Q: What does DFT-r2SCAN give for an O atom (bonded to 3 In; 3.47 Å from the defect) at an O vacancy (charge +2; the missing O was bonded to 3 In; nearest metals In at 1.9 Å, In at 2.2 Å, In at 2.6 Å, In at 3.5 Å and In at 3.7 Å) in amorphous In-Ga-Zn oxide (In:Ga:Zn = 10:1:1) (remark: not checked against measurements; a learned potential made the glass; the structure isn't a minimum in HSE06; includes a lasting rearrangement of the glass; without the cell's charged background, about 0.2 eV higher per unit of positive charge; with the core hole its sign may differ)?
A: The initial-state ΔBE(O 1s) vs. the O mean in the defect-free film is -0.39 eV and the change in the atom's initial-state O 1s binding energy on introducing the defect is 0.12 eV.

Task: estimate the DFT-r2SCAN result for an O atom (bonded to 3 In and 1 Ga; 3.50 Å from the defect) at an O vacancy (charge +2; the missing O was bonded to 2 In and 2 Zn; nearest metals Zn at 2.2 Å, Zn at 2.4 Å, In at 2.5 Å, In at 2.7 Å and Ga at 2.9 Å) in amorphous In-Ga-Zn oxide (In:Ga:Zn = 2:1:1) (remark: not checked against measurements; a learned potential made the glass; includes a lasting rearrangement of the glass; without the cell's charged background, about 0.2 eV higher per unit of positive charge; with the core hole its sign may differ).
Answer: initial-state ΔBE(O 1s) vs. the O mean in the defect-free film -0.06 eV and change in the atom's initial-state O 1s binding energy on introducing the defect 0.09 eV

Q: What does DFT-r2SCAN give for an O atom (bonded to 2 In and 2 Ga; 2.54 Å from the defect) at an O vacancy holding one H (charge +1; as H on metal; the missing O was bonded to 2 In and 2 Ga; nearest metals Ga at 1.9 Å, In at 2.2 Å, Ga at 2.6 Å, In at 2.8 Å and In at 3.5 Å) in amorphous InGaZnO₄ generated with a cooling rate of 270 K/ps (remark: not checked against measurements; a learned potential made the glass; without the cell's charged background, about 0.2 eV higher per unit of positive charge; with the core hole its sign may differ)?
A: The initial-state ΔBE(O 1s) vs. the O mean in the defect-free film is -0.02 eV and the change in the atom's initial-state O 1s binding energy on introducing the defect is -0.17 eV.

Task: estimate the DFT-r2SCAN result for an O atom (bonded to 3 In; 3.09 Å from the defect) at an O vacancy holding two H (charge 0; as two H on metals; the missing O was bonded to 4 In; nearest metals In at 2.0 Å, In at 2.1 Å, In at 2.9 Å, In at 3.2 Å and In at 3.6 Å) in amorphous In₂O₃ (remark: not checked against measurements; a learned potential made the glass; the structure isn't a minimum in HSE06; with the core hole its sign may differ).
Answer: initial-state ΔBE(O 1s) vs. the O mean in the defect-free film 0.01 eV and change in the atom's initial-state O 1s binding energy on introducing the defect -0.12 eV

Q: What does DFT-r2SCAN give for an O atom (bonded to 1 In and 3 Zn; to 1 In and 2 Zn without the defect; 3.37 Å from the defect) at interstitial H (charge +1; as a hydroxyl; nearest metals Zn at 2.4 Å, Zn at 2.6 Å, Zn at 2.6 Å, In at 2.7 Å and Zn at 2.8 Å) in amorphous InZnO_x (In/Zn = 1/2) (remark: not checked against measurements; a learned potential made the glass; without the cell's charged background, about 0.2 eV higher per unit of positive charge; with the core hole its sign may differ)?
A: The initial-state ΔBE(O 1s) vs. the O mean in the defect-free film is 0.07 eV and the change in the atom's initial-state O 1s binding energy on introducing the defect is 0.47 eV.

Q: What does DFT-r2SCAN give for an O atom (bonded to 1 Ga and 3 Zn; 3.96 Å from the defect) at an O vacancy (charge 0; the missing O was bonded to 1 In, 1 Ga and 1 Zn; nearest metals Ga at 1.7 Å, In at 1.8 Å, Zn at 2.5 Å, Zn at 3.3 Å and Zn at 3.5 Å) in amorphous phase of In-Ga-Zn-O with 1:3:6 cation stoichiometry (remark: not checked against measurements; a learned potential made the glass; with the core hole its sign may differ)?
A: The initial-state ΔBE(O 1s) vs. the O mean in the defect-free film is 0.56 eV and the change in the atom's initial-state O 1s binding energy on introducing the defect is 0.19 eV.

Q: What does DFT-r2SCAN give for an O atom (bonded to 1 Ga and 3 Zn; 3.87 Å from the defect) at an O vacancy holding two H (charge +2; as one H on metal and a hydroxyl; the missing O was bonded to 3 Ga; nearest metals Ga at 1.6 Å, Ga at 2.0 Å, Ga at 2.7 Å, Ga at 3.4 Å and Ga at 3.4 Å) in amorphous GaZnO_x (Ga/Zn = 2/1) (remark: not checked against measurements; a learned potential made the glass; includes a lasting rearrangement of the glass; without the cell's charged background, about 0.2 eV higher per unit of positive charge; with the core hole its sign may differ)?
A: The initial-state ΔBE(O 1s) vs. the O mean in the defect-free film is 0.35 eV and the change in the atom's initial-state O 1s binding energy on introducing the defect is 0.00 eV.

Task: estimate the DFT-r2SCAN result for an O atom (bonded to 2 Ga and 1 Zn; to 2 Ga and 2 Zn without the defect; 3.30 Å from the defect) at an O vacancy holding one H (charge -1; as H on metal; the missing O was bonded to 3 Ga and 1 Zn; nearest metals Ga at 2.0 Å, Ga at 2.2 Å, Ga at 2.4 Å, Zn at 2.4 Å and Ga at 3.0 Å) in amorphous phase of In-Ga-Zn-O with 1:3:2 cation stoichiometry (remark: not checked against measurements; a learned potential made the glass; it may ionize in a larger cell; metals trap two of the electrons, and in HSE06 such forms are almost never as stable as charge +1; includes a lasting rearrangement of the glass; without the cell's charged background, about 0.2 eV higher per unit of positive charge; with the core hole its sign may differ).
Answer: initial-state ΔBE(O 1s) vs. the O mean in the defect-free film -0.01 eV and change in the atom's initial-state O 1s binding energy on introducing the defect -0.02 eV

Task: estimate the DFT-r2SCAN result for an O atom (bonded to 3 In and 1 Zn; 3.00 Å from the defect) at interstitial H (charge -1; as H on metal; nearest metals In at 1.9 Å, In at 1.9 Å, Zn at 2.8 Å, Zn at 2.9 Å and In at 3.1 Å) in amorphous In-Zn oxide (In:Zn = 5:1) (remark: not checked against measurements; a learned potential made the glass; usually not the lowest form at this charge; includes a lasting rearrangement of the glass; without the cell's charged background, about 0.2 eV higher per unit of positive charge; with the core hole its sign may differ).
Answer: initial-state ΔBE(O 1s) vs. the O mean in the defect-free film 0.67 eV and change in the atom's initial-state O 1s binding energy on introducing the defect 0.30 eV

Task: estimate the DFT-r2SCAN result for an O atom (bonded to 2 In and 2 Zn; to 3 In and 2 Zn without the defect; 2.84 Å from the defect) at an O vacancy holding one H (charge -1; as H on metal; the missing O was bonded to 1 In and 3 Zn; nearest metals Zn at 2.0 Å, Zn at 2.1 Å, Zn at 2.4 Å, In at 2.5 Å and Zn at 3.1 Å) in amorphous In-Zn oxide (In:Zn = 1:3) (remark: not checked against measurements; a learned potential made the glass; it may ionize in a larger cell; metals trap two of the electrons, and in HSE06 such forms are almost never as stable as charge +1; includes a lasting rearrangement of the glass; without the cell's charged background, about 0.2 eV higher per unit of positive charge; with the core hole its sign may differ).
Answer: initial-state ΔBE(O 1s) vs. the O mean in the defect-free film 0.47 eV and change in the atom's initial-state O 1s binding energy on introducing the defect 0.32 eV

Task: estimate the DFT-r2SCAN result for an O atom (bonded to 2 In and 2 Ga; to 2 In and 1 Ga without the defect; 3.70 Å from the defect) at an O vacancy (charge +2; the missing O was bonded to 1 In, 1 Ga and 1 Zn; nearest metals Zn at 2.0 Å, Ga at 2.5 Å, In at 2.5 Å, Zn at 3.2 Å and Ga at 3.6 Å) in amorphous phase of In-Ga-Zn-O with 4:2:3 cation stoichiometry (remark: not checked against measurements; a learned potential made the glass; without the cell's charged background, about 0.2 eV higher per unit of positive charge; with the core hole its sign may differ).
Answer: initial-state ΔBE(O 1s) vs. the O mean in the defect-free film 0.37 eV and change in the atom's initial-state O 1s binding energy on introducing the defect 0.07 eV

Task: estimate the DFT-r2SCAN result for an O atom (bonded to 2 In and 2 Ga; 3.79 Å from the defect) at interstitial H (charge -1; as a hydroxyl; nearest metals Zn at 2.3 Å, Zn at 2.4 Å, Ga at 2.5 Å, Ga at 2.6 Å and In at 2.6 Å) in amorphous phase of In-Ga-Zn-O with 3:1:1 cation stoichiometry (remark: not checked against measurements; a learned potential made the glass; it may ionize in a larger cell; metals trap two of the electrons, and in HSE06 such forms are almost never as stable as charge +1; without the cell's charged background, about 0.2 eV higher per unit of positive charge; with the core hole its sign may differ).
Answer: initial-state ΔBE(O 1s) vs. the O mean in the defect-free film 0.82 eV and change in the atom's initial-state O 1s binding energy on introducing the defect -0.01 eV

Task: estimate the DFT-r2SCAN result for an O atom (bonded to 4 Zn; 3.97 Å from the defect) at interstitial H (charge -1; as a hydroxyl; nearest metals Zn at 2.4 Å, Zn at 2.4 Å, Zn at 2.6 Å, Zn at 2.6 Å and Zn at 3.3 Å) in amorphous GaZnO_x (Ga/Zn = 1/5) (remark: not checked against measurements; a learned potential made the glass; it may ionize in a larger cell; metals trap two of the electrons, and in HSE06 such forms are almost never as stable as charge +1; includes a lasting rearrangement of the glass; without the cell's charged background, about 0.2 eV higher per unit of positive charge; with the core hole its sign may differ).
Answer: initial-state ΔBE(O 1s) vs. the O mean in the defect-free film -0.32 eV and change in the atom's initial-state O 1s binding energy on introducing the defect -0.12 eV

Q: What does DFT-r2SCAN give for an O atom (bonded to 1 In and 2 Ga; 3.15 Å from the defect) at an O vacancy holding one H (charge -1; as H on metal; the missing O was bonded to 3 In and 1 Ga; nearest metals In at 2.0 Å, Ga at 2.1 Å, In at 2.5 Å, In at 3.3 Å and In at 3.6 Å) in amorphous InGaO_x (In/Ga = 3/1) (remark: not checked against measurements; a learned potential made the glass; it may ionize in a larger cell; metals trap two of the electrons, and in HSE06 such forms are almost never as stable as charge +1; includes a lasting rearrangement of the glass; without the cell's charged background, about 0.2 eV higher per unit of positive charge; with the core hole its sign may differ)?
A: The initial-state ΔBE(O 1s) vs. the O mean in the defect-free film is -0.19 eV and the change in the atom's initial-state O 1s binding energy on introducing the defect is -0.06 eV.

Q: What does DFT-r2SCAN give for an O atom (bonded to 3 Ga; 2.70 Å from the defect) at an O vacancy (charge 0; the missing O was bonded to 3 Ga; nearest metals Ga at 1.1 Å, Ga at 1.7 Å, Ga at 2.6 Å, Ga at 3.1 Å and Ga at 3.5 Å) in amorphous Ga2O3 (remark: not checked against measurements; a learned potential made the glass; with the core hole its sign may differ)?
A: The initial-state ΔBE(O 1s) vs. the O mean in the defect-free film is 0.24 eV and the change in the atom's initial-state O 1s binding energy on introducing the defect is 0.11 eV.

Task: estimate the DFT-r2SCAN result for an O atom (bonded to 3 In and 1 Ga; 3.87 Å from the defect) at an O vacancy holding one H (charge +1; as H on metal; the missing O was bonded to 1 In and 3 Ga; nearest metals Ga at 2.1 Å, Ga at 2.1 Å, In at 2.2 Å, Ga at 2.4 Å and Ga at 3.2 Å) in amorphous InGaO_x (In/Ga = 1/2) (remark: not checked against measurements; a learned potential made the glass; without the cell's charged background, about 0.2 eV higher per unit of positive charge; with the core hole its sign may differ).
Answer: initial-state ΔBE(O 1s) vs. the O mean in the defect-free film 0.04 eV and change in the atom's initial-state O 1s binding energy on introducing the defect 0.20 eV

Task: estimate the DFT-r2SCAN result for an O atom (bonded to 1 In and 3 Zn; 3.37 Å from the defect) at interstitial H (charge -1; as H on metal; nearest metals Zn at 1.7 Å, In at 1.9 Å, Ga at 2.9 Å, Zn at 3.4 Å and Zn at 3.5 Å) in amorphous phase of In-Ga-Zn-O with 1:1:2 cation stoichiometry (remark: not checked against measurements; a learned potential made the glass; usually not the lowest form at this charge; without the cell's charged background, about 0.2 eV higher per unit of positive charge; with the core hole its sign may differ).
Answer: initial-state ΔBE(O 1s) vs. the O mean in the defect-free film 0.15 eV and change in the atom's initial-state O 1s binding energy on introducing the defect 0.00 eV

Task: estimate the DFT-r2SCAN result for an O atom (bonded to 2 In and 1 Ga; 3.21 Å from the defect) at an O vacancy (charge 0; the missing O was bonded to 1 In and 2 Ga; nearest metals Ga at 1.4 Å, Ga at 1.6 Å, In at 2.6 Å, In at 3.8 Å and In at 3.9 Å) in amorphous InGaO_x (In/Ga = 1/1) (remark: not checked against measurements; a learned potential made the glass; with the core hole its sign may differ).
Answer: initial-state ΔBE(O 1s) vs. the O mean in the defect-free film 0.08 eV and change in the atom's initial-state O 1s binding energy on introducing the defect 0.24 eV

Task: estimate the DFT-r2SCAN result for an O atom (bonded to 3 Ga; 3.30 Å from the defect) at an O vacancy (charge 0; the missing O was bonded to 1 In and 2 Ga; nearest metals Ga at 1.3 Å, Ga at 1.7 Å, In at 2.5 Å, Ga at 3.1 Å and Ga at 3.4 Å) in amorphous phase of In-Ga-Zn-O with 1:4:1 cation stoichiometry (remark: not checked against measurements; a learned potential made the glass; with the core hole its sign may differ).
Answer: initial-state ΔBE(O 1s) vs. the O mean in the defect-free film -0.76 eV and change in the atom's initial-state O 1s binding energy on introducing the defect 0.01 eV

Task: estimate the DFT-r2SCAN result for an O atom (bonded to 2 In and 1 Ga; 2.79 Å from the defect) at an O vacancy (charge 0; the missing O was bonded to 2 In and 1 Ga; nearest metals In at 1.6 Å, In at 1.8 Å, Ga at 2.8 Å, In at 3.2 Å and In at 3.9 Å) in amorphous phase of In-Ga-Zn-O with 4:1:1 cation stoichiometry (remark: not checked against measurements; a learned potential made the glass; includes a lasting rearrangement of the glass; with the core hole its sign may differ).
Answer: initial-state ΔBE(O 1s) vs. the O mean in the defect-free film 0.05 eV and change in the atom's initial-state O 1s binding energy on introducing the defect 0.33 eV

Task: estimate the DFT-r2SCAN result for an O atom (bonded to 1 In, 1 Ga and 1 Zn; 3.76 Å from the defect) at an O vacancy holding one H (charge +1; as H on metal; the missing O was bonded to 1 Ga and 2 Zn; nearest metals Ga at 1.7 Å, Zn at 1.9 Å, Zn at 2.9 Å, Ga at 3.4 Å and Zn at 3.4 Å) in amorphous phase of In-Ga-Zn-O with 1:1:4 cation stoichiometry (remark: not checked against measurements; a learned potential made the glass; without the cell's charged background, about 0.2 eV higher per unit of positive charge; with the core hole its sign may differ).
Answer: initial-state ΔBE(O 1s) vs. the O mean in the defect-free film -0.14 eV and change in the atom's initial-state O 1s binding energy on introducing the defect 0.07 eV

Task: estimate the DFT-r2SCAN result for an O atom (bonded to 2 Ga and 1 Zn; to 1 Ga and 2 Zn without the defect; 1.95 Å from the defect) at an O vacancy holding two H (charge +2; as one H on metal and a hydroxyl; the missing O was bonded to 2 Ga and 1 Zn; nearest metals Ga at 1.7 Å, Ga at 2.1 Å, Zn at 2.2 Å, Zn at 3.3 Å and Zn at 3.5 Å) in amorphous Ga-Zn oxide (Ga:Zn = 1:1) (remark: not checked against measurements; a learned potential made the glass; without the cell's charged background, about 0.2 eV higher per unit of positive charge; with the core hole its sign may differ).
Answer: initial-state ΔBE(O 1s) vs. the O mean in the defect-free film 0.05 eV and change in the atom's initial-state O 1s binding energy on introducing the defect 0.83 eV

Task: estimate the DFT-r2SCAN result for an O atom (bonded to 1 In and 2 Ga; 2.97 Å from the defect) at an O vacancy (charge 0; the missing O was bonded to 1 In and 2 Ga; nearest metals Ga at 1.4 Å, In at 1.7 Å, Ga at 2.9 Å, Zn at 3.3 Å and Ga at 3.4 Å) in amorphous phase of In-Ga-Zn-O with 1:2:1 cation stoichiometry (remark: not checked against measurements; a learned potential made the glass; with the core hole its sign may differ).
Answer: initial-state ΔBE(O 1s) vs. the O mean in the defect-free film -0.10 eV and change in the atom's initial-state O 1s binding energy on introducing the defect -0.04 eV

Q: What does DFT-r2SCAN give for an O atom (bonded to 3 In and 1 Zn; 2.98 Å from the defect) at an O vacancy (charge +2; the missing O was bonded to 3 In and 1 Zn; nearest metals Zn at 1.9 Å, In at 2.3 Å, In at 2.6 Å, In at 2.7 Å and In at 3.2 Å) in amorphous InZnO_x (In/Zn = 2/1) (remark: not checked against measurements; a learned potential made the glass; without the cell's charged background, about 0.2 eV higher per unit of positive charge; with the core hole its sign may differ)?
A: The initial-state ΔBE(O 1s) vs. the O mean in the defect-free film is 0.03 eV and the change in the atom's initial-state O 1s binding energy on introducing the defect is 0.01 eV.

Q: What does DFT-r2SCAN give for an O atom (bonded to 2 In and 1 Zn; 2.41 Å from the defect) at interstitial H (charge -1; as a hydroxyl; nearest metals In at 2.6 Å, In at 2.6 Å, Ga at 2.7 Å, Zn at 2.8 Å and In at 3.1 Å) in amorphous In-Ga-Zn oxide (In:Ga:Zn = 3:1:2) (remark: not checked against measurements; a learned potential made the glass; it may ionize in a larger cell; metals trap two of the electrons, and in HSE06 such forms are almost never as stable as charge +1; without the cell's charged background, about 0.2 eV higher per unit of positive charge; with the core hole its sign may differ)?
A: The initial-state ΔBE(O 1s) vs. the O mean in the defect-free film is -0.62 eV and the change in the atom's initial-state O 1s binding energy on introducing the defect is 0.12 eV.

Q: What does DFT-r2SCAN give for an O atom (bonded to 1 Ga and 2 Zn; 3.29 Å from the defect) at interstitial H (charge +1; as a hydroxyl; nearest metals Zn at 2.4 Å, Zn at 2.5 Å, In at 2.5 Å, Zn at 2.5 Å and Ga at 2.6 Å) in amorphous phase of In-Ga-Zn-O with 5:1:6 cation stoichiometry (remark: not checked against measurements; a learned potential made the glass; without the cell's charged background, about 0.2 eV higher per unit of positive charge; with the core hole its sign may differ)?
A: The initial-state ΔBE(O 1s) vs. the O mean in the defect-free film is -0.08 eV and the change in the atom's initial-state O 1s binding energy on introducing the defect is 0.01 eV.

Q: What does DFT-r2SCAN give for an O atom (bonded to 2 In and 1 Ga; 2.57 Å from the defect) at an O vacancy holding two H (charge 0; as two H on metals; the missing O was bonded to 1 In and 2 Ga; nearest metals Ga at 1.8 Å, In at 2.1 Å, Ga at 2.5 Å, Zn at 3.3 Å and Ga at 3.4 Å) in amorphous phase of In-Ga-Zn-O with 2:3:1 cation stoichiometry (remark: not checked against measurements; a learned potential made the glass; with the core hole its sign may differ)?
A: The initial-state ΔBE(O 1s) vs. the O mean in the defect-free film is -0.65 eV and the change in the atom's initial-state O 1s binding energy on introducing the defect is 0.03 eV.

Q: What does DFT-r2SCAN give for an O atom (bonded to 1 Ga and 2 Zn; 3.02 Å from the defect) at interstitial H (charge -1; as H on metal; nearest metals Ga at 1.5 Å, Zn at 2.2 Å, Zn at 2.3 Å, Zn at 2.9 Å and Zn at 3.4 Å) in amorphous GaZnO_x (Ga/Zn = 1/2) (remark: not checked against measurements; a learned potential made the glass; usually not the lowest form at this charge; without the cell's charged background, about 0.2 eV higher per unit of positive charge; with the core hole its sign may differ)?
A: The initial-state ΔBE(O 1s) vs. the O mean in the defect-free film is -0.46 eV and the change in the atom's initial-state O 1s binding energy on introducing the defect is -0.02 eV.

Q: What does DFT-r2SCAN give for an O atom (bonded to 1 In and 3 Zn; 3.34 Å from the defect) at interstitial H (charge -1; as H on metal; nearest metals Zn at 1.7 Å, Zn at 1.8 Å, In at 2.2 Å, Zn at 3.3 Å and Zn at 3.3 Å) in amorphous InZnO_x (In/Zn = 1/1) (remark: not checked against measurements; a learned potential made the glass; usually not the lowest form at this charge; includes a lasting rearrangement of the glass; without the cell's charged background, about 0.2 eV higher per unit of positive charge; with the core hole its sign may differ)?
A: The initial-state ΔBE(O 1s) vs. the O mean in the defect-free film is 0.00 eV and the change in the atom's initial-state O 1s binding energy on introducing the defect is 0.15 eV.

Q: What does DFT-r2SCAN give for an O atom (bonded to 2 In and 1 Ga; 2.87 Å from the defect) at an O vacancy holding one H (charge +1; as H on metal; the missing O was bonded to 2 In and 1 Zn; nearest metals In at 2.1 Å, In at 2.1 Å, Zn at 2.2 Å, In at 3.2 Å and Zn at 3.2 Å) in amorphous phase of In-Ga-Zn-O with 5:1:3 cation stoichiometry (remark: not checked against measurements; a learned potential made the glass; without the cell's charged background, about 0.2 eV higher per unit of positive charge; with the core hole its sign may differ)?
A: The initial-state ΔBE(O 1s) vs. the O mean in the defect-free film is 0.46 eV and the change in the atom's initial-state O 1s binding energy on introducing the defect is 0.21 eV.

Task: estimate the DFT-r2SCAN result for an O atom (bonded to 4 Zn; 2.82 Å from the defect) at an O vacancy holding one H (charge +1; as H on metal; the missing O was bonded to 1 In and 3 Zn; nearest metals Zn at 1.9 Å, Zn at 2.0 Å, In at 2.4 Å, Zn at 2.8 Å and Zn at 3.1 Å) in amorphous InZnO_x (In/Zn = 1/5) (remark: not checked against measurements; a learned potential made the glass; without the cell's charged background, about 0.2 eV higher per unit of positive charge; with the core hole its sign may differ).
Answer: initial-state ΔBE(O 1s) vs. the O mean in the defect-free film 0.55 eV and change in the atom's initial-state O 1s binding energy on introducing the defect 0.17 eV